First-principles data

r²SCAN+SOC run on AlB2-type B2Mg (space group P6/mmm) (remark: The undoped crystal's own electrons and holes change the coefficient by 10 μV/K or more up to 10²¹ per cm³ at 300 K, up to 10²¹ at 600 K and up to 10²¹ at 900 K, and the second set's often at heavier doping and lower temperature too. Those values hang on the overlap, and on giving electrons and holes the same relaxation time. r2SCAN can close a real gap. HSE06 gives these bands no gap) finished: undoped conductivity σ divided by scattering time τ at 300 K = 1000 ×10¹⁸ per Ω m s, undoped conductivity σ divided by scattering time τ at 600 K = 1000 ×10¹⁸ per Ω m s, undoped conductivity σ divided by scattering time τ at 900 K = 1000 ×10¹⁸ per Ω m s
r²SCAN+SOC run on orthorhombic Ag3F8P (space group C222), mobile electrons finished: absolute Seebeck coefficient S(T = 900 K) at doping level N = 1e+18 cm⁻³ = -609 uV/K, absolute Seebeck coefficient S(T = 900 K) at doping level N = 1e+19 cm⁻³ = -411 uV/K, absolute Seebeck coefficient S(T = 900 K) at doping level N = 1e+20 cm⁻³ = -220 uV/K, absolute Seebeck coefficient S(T = 900 K) at doping level N = 1e+21 cm⁻³ = -64 uV/K
r2SCAN run on hexagonal calcium gallium germanide CaGaGe (space group P63/mmc) finished: superconducting gap Δ = 0.58 meV, relative spread of the superconducting gap = 98 %, London penetration length = 120 nm, coherence length = 80 nm, Sommerfeld constant γ including the electron-phonon factor (1 + λ) = 3.4 mJ/(K² mol of formula units), density of states at the Fermi level for both spins = 0.26 per eV per atom
r²SCAN+rVV10 run on monoclinic AsCdPSn (space group Cc) finished: highest lattice vibrational frequency = 346 cm-1, frequency of the highest longitudinal optical (LO) mode at the Γ point = 346 cm-1, DOS-weighted average phonon frequency ω_av = 172 cm-1, Debye temperature from the first moment of the phonon density of states = 329 K, largest phonon band gap = 40 cm-1, E_ZPE = 31.9 meV/atom
r²SCAN+SOC run on C14H28N2O12Zn (space group P-1), holes (remark: The holes are so heavy that they may hop rather than move in bands, which the calculation assumes) finished: absolute Seebeck coefficient S(T = 300 K) at doping level N = 1e+18 cm⁻³ = 719 uV/K, absolute Seebeck coefficient S(T = 300 K) at doping level N = 1e+19 cm⁻³ = 520 uV/K, absolute Seebeck coefficient S(T = 300 K) at doping level N = 1e+20 cm⁻³ = 321 uV/K, absolute Seebeck coefficient S(T = 300 K) at doping level N = 1e+21 cm⁻³ = 109 uV/K
r2SCAN run on tetragonal Ca2YAg3 intermetallic (space group P4/mmm) finished: plasma frequency = 4.9 eV, root-mean-square Fermi velocity = 0.56 ×10⁶ m/s, density of states at the Fermi level for both spins = 0.74 per eV per atom, electron-phonon coupling parameter λ_ep = 0.36, electron-phonon coupling parameter for transport = 0.37, λ_tr-weighted median phonon energy = 8.4 meV
r2SCAN run on double perovskite Ba2O6SbY finished: phonon free energy F_ph(50 K) = 55 meV/atom, phonon free energy F_ph(100 K) = 52 meV/atom, phonon free energy F_ph(200 K) = 39 meV/atom, phonon free energy F_ph(298 K) = 17 meV/atom, phonon free energy F_ph(600 K) = -87 meV/atom, phonon free energy F_ph(1000 K) = -282 meV/atom
r²SCAN+rVV10 run on hexagonal potassium arsenide K3As (space group P63/mmc) (remark: without LO-TO splitting) finished: highest-frequency Γ mode without LO–TO splitting = 147 cm-1